DFT results

Crystal	Case	Theory	Remark	Result
otherwise Cl-terminated Si(001)-(2×1) with rebonded SB steps	reaction Cl* + H* → HCl(g) (recombinative desorption) at two neighbouring rebonded atoms at a step's foot (Si-Cl and Si-H), 4.73 nm² simulation cell	transition-state theory on r²SCAN+rVV10	this method missed its lab check on barriers; the products lie above the transition state; the saddle may be that of another motion	log10 k (k in s⁻¹) at 400 °C -8.0; log10 k (k in s⁻¹) at 600 °C -2.9; log10 k (k in s⁻¹) at 800 °C 0.4; log10 k (k in s⁻¹) at 1000 °C 2.6
gaseous Mo(O)Me	name: methyloxomolybdenum	ωB97M-V//ωB97X-D3(BJ)	the doublet is spin-contaminated, so the true gap may differ much	electronic energy of the S = 1/2 state relative to the S = 3/2 state 0.41 eV